First-principles data

With MACE-MPA-0 (machine-learned potential), we obtain for selenium replacing bismuth (14-fold site) in Sr8Bi4OF2 [I4/mmm, No. 139] (1 in every 8 substituted) an energy of substitution of -1.0 eV.

Calculations on strontium replacing barium (9-fold site) in Ba-Ca-Au compound Ba2CaAu [P4mm, No. 99] (1 in every 16 substituted) with r2SCAN+SOC yield a near-Fermi-level density of states (DOS, window half-width ≈ 0.4 eV) of 0.966 states/eV per atom.

With PBEsol, we obtain for the (11-20) surface of niobium molybdenum aluminum carbide (Nb3MoAl2C2) [P3m1, No. 156] (film thickness 7.7 Å) a near-Fermi-level density of states (DOS, window half-width ≈ 0.2 eV) of 0.667 states/eV per atom.

With HSE06+D3(BJ), we obtain for a neutral vacant zirconium site in ZrBr2I2 [C2/c, No. 15] (supercell of 30 atoms) (remark: doubtful) a calculated maximum gap around the Fermi energy of 1.389 eV.

Calculations on U4Ir4TlIn [P4/m] with r2SCAN (remark: doubtful) yield an average volume per atom of 21 Å^3/atom.

With rVV10, we obtain for TaWS3Se [Cm, No. 8] a near-Fermi-level density of states (DOS, window half-width ≈ 0.2 eV) of 0.517 states/eV per atom.

With r2SCAN, we obtain for the (11-20) surface of magnesium mercury telluride (MgHg3Te4) [R3m, No. 160] (film thickness 11.5 Å) an electron affinity (EA) of 4.3 eV.

Calculations on a neutral vacant nitrogen site (site 2 of 2) in zirconium nitride (Zr4N3) [C2/m, No. 12] (supercell of 42 atoms) with r2SCAN+SOC yield a near-Fermi-level density of states (DOS, window half-width ≈ 0.4 eV) of 0.398 states/eV per atom.